Simulation summary

Sc2F3Br3 in R3; PBE+D3(BJ) (remark: without LO-TO splitting); top zone-centre optical mode 392 cm-1